{"formula": "Al6N2P3As", "sg": "P3m1", "xc": "DFT (LDA)", "heat of formation [eV per atom]": -0.64}